DFT (r2SCAN) gives the Ti$_\text{Hf}$–H$_\text{i}$ complex in ferroelectric orthorhombic HfO$_2$ (charge state +2, C1 symmetry) a H-O bond distance at the defect site of 0.974 Å, a H...O separation between the hydrogen of the defect and the closest acceptor it points towards of 1.852 Å and a total magnetic moment (spin contribution) of 1 μ_B.